silicon diffusion via Si⁰-Si²⁺-O at the model A SiO2/Si(001) interface (entry 38, Si-Si bond length 2.34 Å, Si-O-Si bond angle 143°)
functional: HSE06 (CP2K, on relaxed structures)
energy of formation relative to the atom in the silicon crystal: 4.25 eV
reaction energy ΔE for the diffusion step: 0.273 eV